Within r²SCAN+rVV10, the reaction [C5H7O2]* + MoOF4 → F* + [C5H7O2]MoOF3* at a full inhibitor layer of acetylacetone (enol) (bound by Hacac + OH* → C5H7O2* + H2O; 3.6 per nm²) on non-crystalline Al2O3 with 7.2 surface OH groups per square nanometer (lateral cell area: 1.11 nm²) (remark: one patch of a glass that a learned potential made; the slab has a lower form) is found to have a Bader charge of the reacting Al atom at the transition state of 2.60 e.
Within r²SCAN+rVV10, the etch step *NH + HF(g) → F (on 1 Al) + *NH-H (HF splitting its H-F bond) on AlN(10-10) surface with one terminal Al-F bond per top-layer Al and one terminal N-H bond per top-layer N (periodic slab with a lateral area of 0.93 nm²) (remark: charges from the smooth valence density) is found to have a Bader charge of the reacting Al atom at the transition state of 2.47 e, a Bader charge of the reacting N atom at the transition state of -1.99 e, a Bader charge of the reacting F atom at the transition state of -0.81 e and a Bader charge of the reacting H atom at the transition state of 0.59 e.